Q: What does DFT-r2SCAN give for the Y_Zr–F_O complex in monoclinic zirconium dioxide (P2_1/c) (charge 0, on the O site with 3 Zr at 2.05 to 2.16 Å) (remark: such values missed their lab check)?
A: The initial-state O 1s BE shift vs. pristine bulk (one atom, 2.2 Å from defect center) is -0.08 eV, the initial-state O 1s core-level shift (CLS) in binding energy vs. pristine bulk, mean over 2 atoms 2.3 Å from the defect centre is -0.25 eV, the initial-state O 1s BE shift vs. pristine bulk (one atom, 2.7 Å from defect center) is -0.25 eV, the initial-state O 1s BE shift vs. pristine bulk (one atom, 2.9 Å from defect center) is -0.19 eV, the initial-state O 1s BE shift vs. pristine bulk (one atom, 3.1 Å from defect center) is 0.06 eV and the initial-state O 1s BE shift vs. pristine bulk (one atom, 3.3 Å from defect center) is 0.07 eV.

Q: What does DFT-r2SCAN give for the Cu_i–Sr_Hf complex in monoclinic hafnia (charge +1) (remark: such values missed their lab check)?
A: The initial-state O 1s BE shift vs. pristine bulk (one atom at 3.1 Å from the defect center, lower-valued of 2 distinct environments there) is 0.27 eV, the oxygen 1s initial-state chemical shift in binding energy, referenced to the perfect lattice and averaged over the 2 atoms in the higher-valued of 2 distinct sets lying 3.1 Å from the centre of the defect is 1.58 eV, the initial-state O 1s BE shift vs. pristine bulk (one atom, 3.5 Å from defect center) is -0.21 eV, the initial-state O 1s BE shift vs. pristine bulk (one atom, 3.8 Å from defect center) is -0.32 eV, the initial-state O 1s BE shift vs. pristine bulk (one atom, 4.1 Å from defect center) is 0.52 eV and the initial-state O 1s BE shift vs. pristine bulk (one atom, 4.7 Å from defect center) is 0.49 eV.

Q: What does DFT-r2SCAN give for the Zr_Y–F_O complex in bixbyite yttria (charge -2, on the Y site with 6 O at 2.25 to 2.33 Å) (remark: such values missed their lab check; the ground state's spin is unsure)?
A: The initial-state O 1s BE shift vs. pristine bulk (one atom at 3.7 Å from the defect center, lower-valued of 2 distinct environments there) is -0.53 eV, the initial-state ΔEB(O 1s) w.r.t. perfect crystal (one atom at r = 3.7 Å from defect center, higher-valued of 2 site types at this r) is -0.11 eV, the initial-state O 1s BE shift vs. pristine bulk (one atom, 4.0 Å from defect center) is -0.23 eV and the initial-state O 1s BE shift vs. pristine bulk (one atom, 4.8 Å from defect center) is -0.50 eV.

Task: estimate the DFT-r2SCAN result for the Y_Hf–P_Si complex in hafnon (hafnium orthosilicate) (charge 0) (remark: such values missed their lab check).
Answer: initial-state O 1s core-level shift (CLS) in binding energy vs. pristine bulk, mean over 2 atoms 1.3 Å from the defect centre 0.68 eV, initial-state O 1s core-level shift (CLS) in binding energy vs. pristine bulk, mean over 2 atoms 2.4 Å from the defect centre -0.48 eV, initial-state O 1s core-level shift (CLS) in binding energy vs. pristine bulk, mean over 2 atoms 2.8 Å from the defect centre 0.92 eV, initial-state O 1s core-level shift (CLS) in binding energy vs. pristine bulk, mean over 2 atoms 2.9 Å from the defect centre -0.40 eV, initial-state O 1s core-level shift (CLS) in binding energy vs. pristine bulk, mean over 2 atoms 3.7 Å from the defect centre -0.36 eV and initial-state Si 2p BE shift vs. pristine bulk (one atom, 4.5 Å from defect center) -0.25 eV